Within r²SCAN+rVV10, the band of the O-H stretch of hydrogen-bonded OH bonded to Si (2 modes per cell) at the reacting site after the step O-MoCl4* + N2H4 → O-MoCl3(NHNH2)* + HCl (earlier: MoCl5 binds at O-H and loses Cl as HCl) on α-cristobalite SiO2(101) with 4.9 single silanols per nm² (1.6 nm² cell) (remark: such values missed their lab check in r2SCAN+rVV10; the product may have lower forms) is found to have a lower end of the band's harmonic frequency range of 3561 cm-1 and a highest harmonic frequency in the band of 3584 cm-1.